Calculated properties

compound	space group	case	functional	mean outward shift of the defect site's first shell of neighbours [Å]	largest shift of a host atom [Å]
Al2CuPt2	P4/mbm	neutral vacant Cu site, 30-atom cell	r2SCAN meta-GGA	0.006	0.090
Au4In3Sb2Sn3	Cm	neutral Sb on the Au site (next to 5 In and 3 Sb), 36-atom cell	r2SCAN meta-GGA	0.187	0.363
Ga3AlTeSe3	P3m1	neutral Al vacancy (next to 1 Ga and 3 Te), 64-atom cell	r2SCAN+D3(BJ)	0.034	0.786
CoHfNi4	F-43m	neutral Co on the Hf site, 24-atom cell	DFT (PBEsol)	-0.059	0.162
B6CaCr2	Immm	neutral vacant B site (site 1 of 2), 27-atom cell	r2SCAN meta-GGA	0.094	0.199
ordered Ga0.2Al0.8P0.4As0.6	Imm2	neutral vacant P site (next to 4 Al), 30-atom cell	r2SCAN meta-GGA	-0.191	0.262
As2BaHf	R-3m	neutral vacant As site, 28-atom cell	r2SCAN meta-GGA	0.289	0.295
CuMn2Rh9	P4/mmm	neutral vacant Rh site (site 3 of 4), 48-atom cell	r2SCAN meta-GGA	-0.041	0.065
ordered PbS0.4Se0.4Te0.2	Cm	neutral vacant Se site (site 2 of 2), 30-atom cell	r2SCAN meta-GGA	-0.112	0.324
AlSnV6	Pm-3	neutral vacant Al site, 32-atom cell	r2SCAN meta-GGA	-0.026	0.100
Cu3Mg2Pd3	Pmmm	neutral vacant Cu site (next to 4 Cu, 4 Mg and 4 Pd), 32-atom cell	r2SCAN meta-GGA	-0.013	0.141
Al5AsGa3N7	Cm	neutral vacant N site (site 6 of 7), 32-atom cell	r2SCAN meta-GGA	-0.067	0.099
ordered Sc0.625Al0.375N	P2/m	neutral Al on the Sc site (site 3 of 4), 32-atom cell	r2SCAN meta-GGA	-0.087	0.149
ordered Cd0.25Zn0.75S0.75Se0.25	P3m1	neutral vacant S site (site 3 of 6), 48-atom cell	HSE06 hybrid DFT	-0.209	0.851
InPdTi6	Pm-3	neutral Ti on the Pd site, 32-atom cell	r2SCAN meta-GGA	0.005	0.062
PuAl2	Fd-3m	neutral Pu vacancy, 24-atom cell	DFT (PBEsol)	0.014	0.023
LaNbO4 (lanthanum orthoniobate)	P2/c	neutral vacant La site, 24-atom cell	DFT (PBEsol)	0.151	0.298
Ca2O6SrTe	R-3	neutral vacant Sr site, 40-atom cell	r2SCAN meta-GGA	-0.021	1.329
Al2CoCuIr2Ti2	P-4m2	neutral vacant Co site, 32-atom cell	r2SCAN meta-GGA	-0.056	0.087
In3Mg2Rh	Pmma	neutral vacant Mg site (10-fold site), 24-atom cell	r2SCAN meta-GGA	-0.092	0.194
MoTaTiW	F-43m	neutral Mo on the W site, 32-atom cell	r2SCAN meta-GGA	-0.008	0.013
In9Mg2Sr3	C2/m	neutral vacant Mg site, 28-atom cell	r2SCAN meta-GGA	-0.060	0.177
AuGa2La	R-3m	neutral vacant La site, 32-atom cell	r2SCAN meta-GGA	-0.051	0.145
Cd6SSe5	P31m	neutral S on the Se site (site 1 of 2), 36-atom cell	HSE06 hybrid DFT	-0.084	0.095